{"compound": "PtTaS3Te", "system": "atomically thin sheet", "method": "r2SCAN", "remark": "doubtful", "density of states N(E) averaged over approximately EF ± 0.4 eV [states/eV per atom]": 0.418}
{"compound": "zinc-blende SnGe", "method": "PBEsol", "density of states N(E) averaged over approximately EF ± 0.4 eV [states/eV per atom]": 0.064}
{"compound": "A15 IrTi3", "system": "neutral Ti vacancy, supercell of 32 atoms", "method": "PBE", "density of states N(E) averaged over approximately EF ± 0.4 eV [states/eV per atom]": 1.325}
{"compound": "Ti3NbAl2C2", "space_group": "P3m1", "system": "neutral Ti vacancy (site 2 of 3), 32-atom cell", "method": "PBEsol", "density of states N(E) averaged over approximately EF ± 0.4 eV [states/eV per atom]": 0.540}
{"compound": "AgSbI4", "space_group": "P3m1", "method": "LAK", "remark": "doubtful: the average over energy may be far from the value at the Fermi level itself, and can even change the other way", "density of states N(E) averaged over approximately EF ± 0.4 eV [states/eV per atom]": 0.386}
{"compound": "Ti6CN5", "space_group": "P-1", "system": "Se substituting for N (site 1 of 3), 1 in 10", "method": "PBEsol", "density of states N(E) averaged over approximately EF ± 0.4 eV [states/eV per atom]": 0.402}
{"compound": "Fe4Li4PAs3", "space_group": "Amm2, No. 38", "system": "Au substituting for Li (next to 5 As and 4 Fe), with 12.5% gold", "method": "MS2", "density of states N(E) averaged over approximately EF ± 0.4 eV [states/eV per atom]": 0.502}
{"compound": "BiAlCa4", "space_group": "P4mm, No. 99", "system": "Na substituting for Ca (5-fold site), site fraction 1/16", "method": "LAK", "density of states N(E) averaged over approximately EF ± 0.4 eV [states/eV per atom]": 0.512}
{"compound": "AlZr2C MAX phase", "space_group": "P6_3/mmc, No. 194", "system": "neutral Al vacancy, supercell of 32 atoms", "method": "PBEsol", "density of states N(E) averaged over approximately EF ± 0.4 eV [states/eV per atom]": 0.469}
{"compound": "bcc iron", "space_group": "Im-3m, No. 229", "system": "neutral N interstitial, supercell of 32 atoms", "method": "r2SCAN", "density of states N(E) averaged over approximately EF ± 0.4 eV [states/eV per atom]": 0.681, "spin polarization around the Fermi energy [%]": -50.98}
{"compound": "ZrTi2CN2", "space_group": "P3m1, No. 156", "system": "B substituting for N (next to 6 Ti), with 12.5% boron", "method": "PBEsol", "density of states N(E) averaged over approximately EF ± 0.4 eV [states/eV per atom]": 0.310}
{"compound": "Al9Ta2Ti", "space_group": "Fmmm, No. 69", "method": "PBE", "density of states N(E) averaged over approximately EF ± 0.4 eV [states/eV per atom]": 0.271}
{"compound": "CuAuSb", "space_group": "Pmm2, No. 25", "system": "neutral Sb vacancy (next to 6 Au and 3 Cu), supercell of 24 atoms", "method": "PBEsol", "density of states N(E) averaged over approximately EF ± 0.4 eV [states/eV per atom]": 0.326}
{"compound": "Ga5CoY", "space_group": "P4/mmm, No. 123", "system": "Ni substituting for Co, site fraction 1/4", "method": "PBE", "density of states N(E) averaged over approximately EF ± 0.4 eV [states/eV per atom]": 0.367}
{"compound": "ZrHf2CN2", "space_group": "P3m1, No. 156", "system": "Bi substituting for Hf (next to 3 C and 3 N), site fraction 1/8", "method": "r²SCAN+SOC", "density of states N(E) averaged over approximately EF ± 0.4 eV [states/eV per atom]": 0.248}
{"compound": "fcc titanium", "system": "neutral N interstitial, supercell of 27 atoms", "method": "BLYP", "density of states N(E) averaged over approximately EF ± 0.4 eV [states/eV per atom]": 1.585}
{"compound": "C15 Ni2Sc", "system": "Lu substituting for Sc, site fraction 1/8", "method": "PBE", "density of states N(E) averaged over approximately EF ± 0.4 eV [states/eV per atom]": 0.822}
{"compound": "EuAgAs", "space_group": "P63/mmc", "system": "neutral As vacancy, 24-atom cell", "method": "PBE", "density of states N(E) averaged over approximately EF ± 0.4 eV [states/eV per atom]": 1.119, "spin polarization around the Fermi energy [%]": 80.61, "net μ_spin per cell [μ_B]": 55.88, "maximum spin magnetic moment on a single atom [μ_B]": 6.591}
{"compound": "Rh2ZnTi", "space_group": "P4/mmm, No. 123", "method": "PBEsol", "density of states N(E) averaged over approximately EF ± 0.4 eV [states/eV per atom]": 0.196}
{"compound": "NbTiSr2O6", "space_group": "I4/m, No. 87", "method": "PBE", "density of states N(E) averaged over approximately EF ± 0.4 eV [states/eV per atom]": 0.211}
{"compound": "ReWS4", "system": "atomically thin sheet", "method": "SCAN", "density of states N(E) averaged over approximately EF ± 0.4 eV [states/eV per atom]": 0.358}
{"compound": "fluorite-type cobalt disilicide", "space_group": "Fm-3m, No. 225", "method": "BLYP", "density of states N(E) averaged over approximately EF ± 0.4 eV [states/eV per atom]": 0.347}
{"compound": "GeSi3", "space_group": "R-3", "system": "Sb substituting for Ge, 1 in 8", "method": "GFN1-xTB (tight binding)", "density of states N(E) averaged over approximately EF ± 0.4 eV [states/eV per atom]": 0.231}
{"compound": "VC (vanadium carbide)", "space_group": "Immm, No. 71", "method": "WC", "density of states N(E) averaged over approximately EF ± 0.4 eV [states/eV per atom]": 0.543}